Computed values

We ran r2SCAN meta-GGA on a neutral Sr vacancy in SrAl [Cmcm] (32-atom cell, Al-rich) and found that its defect formation energy is 0.59 eV.